First-principles data

Na12Li3CuMg4Mo12O48 (space group R-3) by DFT-HSE06 → calculated least direct gap 2.69 eV, calculated band gap with spin-orbit coupling 2.66 eV
Na₈Si(SO₄)₆ (space group P-3) by DFT-HSE06 → calculated band gap 7.37 eV
BaCaSiO₄ (space group Pnma) by r2SCAN+U ΔSCF → Stokes shift of Ce³⁺ 0.41 eV
Sr₂ZnO₂Se (space group R3m) by DD-r2SCANH with spin-orbit coupling → calculated band gap 4.10 eV
NaTaN₂ (space group R-3m) by r2SCAN+rVV10 → density 8.18 g/cm³, energy above competing phases -174 meV/atom, cohesive energy 5.93 eV/atom
(010) MnAg₃In₂ surface (space group Pm), slab: large by RPBE → adsorption energy of H by RPBE 0.24 eV, adsorption energy of CO by RPBE -0.69 eV, adsorption energy of H less that of CO by RPBE 0.93 eV
Sr₁₁PdTa₈O₃₂ (space group P2) by DFT-HSE06 → formation energy -2.94 eV per atom
ZnSe (space group P-3m1) by r2SCAN+rVV10 → mean surface energy of the equilibrium shape 0.13 J/m², flatness of the equilibrium shape 1, elongation of the equilibrium shape 2.26, sphericity of the equilibrium shape 0.80, formation energy of a 5 nm particle -0.557 eV per atom [lab value: ZnSe (F-43m): surface energy = 0.6 J/m² ((110) face, fracture energy, fracture experiments)]
ZnP3Cl2 (space group P2), Si on P's site by the study of a defect (r2SCAN+rVV10, along one configuration coordinate) → room-temperature width of the acceptor's emission band 0.38 eV, defect's Huang-Rhys factor 12.8
Ca₄HfTi₃O₁₂ (space group P2₁/c) by DFT-r2SCAN → Debye mean of the sound speeds 5.24 km/s, highest sound speed in any direction 8.37 km/s, lowest sound speed in any direction 4.37 km/s, acoustic impedance of a polycrystal 39.9 MRayl, least lattice thermal conductivity at 300 K by Cahill's model 1.43 W/(m K)
ordered SiTe₀.₅Se₁.₅ (space group P4₂nm) by r2SCAN+rVV10 → formation energy -0.33 eV per atom
Ta₂SiB₃ (space group Cmcm) by DFT-r2SCAN → density 11.31 g/cm³, energy above competing phases 63 meV/atom, cohesive energy 7.14 eV/atom, states at Fermi level 0.30 per eV per atom
AcRuGe (space group P4/nmm) by DFT-r2SCAN → bulk modulus 57 GPa
Ti₈O₁₅ (space group Cmm2) by DFT-r2SCAN → formation energy -3.23 eV per atom [lab value: Ti8O15 (P-1): formation enthalpy = -7105 kJ/mol (298 K)]
(210) NaYTiNbO₆F surface (space group P4₁22) by DFT-r2SCAN (remark: a learned potential puts a cut that couldn't be used 0.18 J/m² lower; the crystal distorts in a learned potential) → semilocal electron affinity 3.03 eV, semilocal ionisation energy 6.40 eV
B2 BaTe by r2SCAN+rVV10 → bulk modulus 37 GPa [lab value: bulk modulus = 27.5 GPa (8-coordinate, high-pressure phase)]
Ba₄Cu₃O₇ (space group I-43m) by r2SCAN+U → largest atomic moment 0.51 μB, magnetisation 0.00 T, lead of parallel spins over the best other order -126.2 meV per magnetic atom
La₁₂Nb₃ReO₂₈ (space group Pm) by DFT-HSE06 (remark: the magnetic order is undecided) → net magnetic moment 0.05 μB per atom
Hf₃GaB₃Bi₂ (space group P321) by DFT-PBEsol → formation energy -0.59 eV per atom
Ca5IrIn2 (space group I4/mcm) by DFT-r2SCAN → volume 29.1 Å³ per atom
Hf10Ge4Si8SbTe (space group Pmm2) by DFT-r2SCAN → formation energy -0.70 eV per atom
La2Al2B9 (space group I4/mmm) by DFT-r2SCAN → shear modulus 99 GPa, Young's modulus 241 GPa
NiAu₁₇In₉Sn₉ (space group P31m) by DFT-r2SCAN → density 11.46 g/cm³, energy above competing phases 7 meV/atom, cohesive energy 3.35 eV/atom, states at Fermi level 0.27 per eV per atom
CsNi12Be8CdAs4 (space group Pmmm) by DFT-r2SCAN → formation energy -0.36 eV per atom